When SO$_{2}$/Si(100)-(2×1)-Cl (one Cl bonded to each dimer atom) (coverage 0.85 per nm², reacted: 1 of its O on 1 Si, its S on 1 Si, inserted into a surface bond, and in the surface 1 Si-Si bond opened) is calculated with ωB97M-V//r2SCAN+rVV10 (remark: not checked against measurements; other products may be lower), the energy change on reactive adsorption of the gas-phase molecule (negative if exothermic) is -0.44 eV.
When CF$_{2}$ on am-HfO$_{2}$ with a surface OH concentration of 6.7×10¹⁴ cm⁻² (coverage 0.84 per nm², reacted: CHF2 (with H from the surface, on Hf and O)) is calculated with ωB97M-V//r2SCAN+rVV10 (remark: not checked against measurements; one small patch, and a learned potential made the glass; other products may be lower), the energy change on reactive adsorption of the gas-phase molecule (negative if exothermic) is -2.84 eV.
We ran RPBE-D3//r2SCAN+rVV10 on hexafluorobutadiene adsorbed on dried amorphous SiO2, with strained, exposed Si and 1.4 free OH per nm² (coverage 0.69 per nm², reacted: 1 of its C on 1 O, 1 of its C on 1 Si, inserted into a surface bond, and in the surface 1 Si-O bond opened) (remark: the same calculation in r2SCAN+rVV10 missed its lab check; one small patch, and a learned potential made the glass; the surface is metastable, as it has a lower form; other products may be lower) and found that its energy change on reactive adsorption of the gas-phase molecule (negative if exothermic) is -1.52 eV.